First-principles data

rev-vdW-DF2 run on an adlayer of atomic H on Si-terminated tetragonal WSi2(112), 1.24 nm² cell (remark: not checked against measurements; lies above a mixture of thinner and denser layers in rev-vdW-DF2) finished: mean formation energy per adsorbate at 14.5 per nm², against H₂(g) = -0.20 eV
r2SCAN run on lithium interstitial in amorphous WO₃, charge state +1, averaged over cells (remark: not checked against measurements; a learned potential made the glass) finished: Em (10 Å, from lowest-energy site) = 0.87 eV
ωB97M-V//ωB97X-D3(BJ) run on the gas-phase ion-pair formation e⁻ + ZnClI → ZnCl⁺ + I⁻ + e⁻ (remark: not checked against measurements) finished: thermodynamic energy threshold E_thr at 0 K = 9.14 eV
HISS run on 4H-carborundum [P6₃mc, hexagonal], gold-for-silicon substitution (Au_{Si}), hexagonal Si site, spin moment 2 μB in charge state -1 and 1 μB in charge state -2 (remark: such values missed their lab check) finished: relaxation energy in charge state -1, from the equilibrium geometry of charge state -2 = 0.29 eV, electron–phonon coupling strength (Huang–Rhys factor) in charge state -1, from the geometry of charge state -2 = 6.8, accepting-mode phonon energy ħΩ for charge state -1, along the -1/-2 configuration coordinate = 34 meV, relaxation energy in charge state -2, from the equilibrium geometry of charge state -1 = 0.29 eV, electron–phonon coupling strength (Huang–Rhys factor) in charge state -2, from the geometry of charge state -1 = 6.6, accepting-mode phonon energy ħΩ for charge state -2, along the -1/-2 configuration coordinate = 35 meV